Task: estimate the r2SCAN+U result for orthorhombic Cu2F6Rh [#58].
Answer: average Bader volume per Cu atom 10.8 Å³, average Bader volume per Rh atom 12.4 Å³ and average Bader volume per F atom 13.5 Å³

Q: What does r2SCAN meta-GGA give for monoclinic Cu3Pd4Sb2 [#12]?
A: The average Bader volume per Pd atom is 16.3 Å³, the average Bader volume per Cu atom is 11.9 Å³ and the average Bader volume per Sb atom is 17.9 Å³.

Q: What does r2SCAN meta-GGA give for trigonal BaLiO4P [#159]?
A: The average Bader volume per Li atom is 2.9 Å³, the average Bader volume per Ba atom is 25.1 Å³, the average Bader volume per P atom is 2.8 Å³ and the average Bader volume per O atom is 16.6 Å³.

Task: estimate the r2SCAN+rVV10 result for hexagonal As2Ba3Na3P [#189].
Answer: average Bader volume per Na atom 10.7 Å³, average Bader volume per Ba atom 30.4 Å³, average Bader volume per As atom 45.6 Å³ and average Bader volume per P atom 49.2 Å³

Q: What does r2SCAN meta-GGA give for Ba2Cu4O8Y (Y124)?
A: The average Bader volume per Ba atom is 22.1 Å³, the average Bader volume per Y atom is 11.9 Å³, the average Bader volume per Cu atom is 11.2 Å³ and the average Bader volume per O atom is 12.6 Å³.

Q: What does r2SCAN+U give for Cr2V4O13 [P21/c]?
A: The average Bader volume per Cr atom is 7.6 Å³, the average Bader volume per V atom is 7.7 Å³ and the average Bader volume per O atom is 16.2 Å³.

Q: What does r2SCAN+U give for orthorhombic Cs2KO7U2 [#63]?
A: The average Bader volume per Cs atom is 34.0 Å³, the average Bader volume per K atom is 18.3 Å³, the average Bader volume per U atom is 14.8 Å³ and the average Bader volume per O atom is 15.5 Å³.

Task: estimate the r2SCAN+U result for triclinic O9Pu3Tl [#2].
Answer: average Bader volume per Tl atom 34.6 Å³, average Bader volume per Pu atom 14.9 Å³ and average Bader volume per O atom 15.9 Å³

Q: What does r2SCAN meta-GGA give for Sc5RuIr4 [P4/mmm]?
A: The average Bader volume per Sc atom is 9.5 Å³, the average Bader volume per Ru atom is 22.1 Å³ and the average Bader volume per Ir atom is 23.8 Å³.

Task: estimate the r2SCAN meta-GGA result for La6RuIrAu2 [P21/c].
Answer: average Bader volume per La atom 27.0 Å³, average Bader volume per Ru atom 31.4 Å³, average Bader volume per Ir atom 33.9 Å³ and average Bader volume per Au atom 39.0 Å³

Task: estimate the r2SCAN meta-GGA result for Ca3Au9Sn2 [Immm].
Answer: average Bader volume per Ca atom 14.0 Å³, average Bader volume per Au atom 24.7 Å³ and average Bader volume per Sn atom 20.4 Å³

Task: estimate the r2SCAN+rVV10 result for orthorhombic Sb3SeSn4 [#65].
Answer: average Bader volume per Sn atom 24.8 Å³, average Bader volume per Sb atom 31.4 Å³ and average Bader volume per Se atom 29.5 Å³

Q: What does r2SCAN meta-GGA give for monoclinic CuNi2Y2 [#15]?
A: The average Bader volume per Y atom is 16.0 Å³, the average Bader volume per Ni atom is 18.9 Å³ and the average Bader volume per Cu atom is 19.1 Å³.

Task: estimate the r2SCAN meta-GGA result for orthorhombic Bi2TeZr3 [#63].
Answer: average Bader volume per Zr atom 18.2 Å³, average Bader volume per Bi atom 31.0 Å³ and average Bader volume per Te atom 32.0 Å³

Task: estimate the r2SCAN+rVV10 result for triclinic AsGeP [#1].
Answer: average Bader volume per Ge atom 20.6 Å³, average Bader volume per As atom 24.1 Å³ and average Bader volume per P atom 22.2 Å³

Q: What does r2SCAN meta-GGA give for monoclinic AlCa2Pd2 [#15]?
A: The average Bader volume per Ca atom is 14.7 Å³, the average Bader volume per Pd atom is 30.8 Å³ and the average Bader volume per Al atom is 17.4 Å³.